First-principles data

| Compound | System | Functional | Remark | Initial-state O 1s core-level shift (CLS) from the mean O binding energy in the defect-free film [eV] | Initial-state ΔBE(O 1s) vs. the same atom without the defect [eV] |
|---|---|---|---|---|---|
| amorphous InGaZnO4 quenched at 3 K/ps | O atom (bonded to 1 In, 1 Ga and 1 Zn; 3.12 Å from the defect) at an O vacancy (charge +2; the missing O was bonded to 3 Ga; nearest metals Ga at 1.7 Å, Ga at 2.1 Å, Ga at 2.7 Å, Ga at 2.7 Å and In at 3.3 Å) | r2SCAN meta-GGA | not checked against measurements; a learned potential made the glass; includes a lasting rearrangement of the glass; without the cell's charged background, about 0.2 eV higher per unit of positive charge; with the core hole its sign may differ | 0.01 | -0.17 |